Calculated properties

When N diffusion along the Σ19 (116)[1-10] symmetric tilt grain boundary in bcc Mo is calculated with RPBE (remark: the same calculation in r2SCAN missed its lab check), the ΔE_sub of N relative to the most stable N state there is 0.82 eV and the interstitial nitrogen energy relative to the most stable nitrogen state there is 0.00 eV.
We ran RPBE on N diffusion along the Σ5 (310)[001] symmetric tilt grain boundary in fcc Rh (remark: the same calculation in r2SCAN missed its lab check) and found that its ΔE_sub of N relative to the most stable N state there is 1.41 eV.